Calculated properties

Pt2GeSi [Pmn21], (100) surface, 3.6 Å film by DFT (PBE) (remark: doubtful) → WF 4.90 eV